Computed values

PET-OMAD-S (machine-learned potential) predicts that Ba3Mg4La intermetallic in P4/mmm has a bulk elastic modulus of 20 GPa.